crystal & symmetry & theory & cell volume per atom [Å3/atom] \\
\hline
SbSeZr & #71 & r2SCAN & 23.6 \\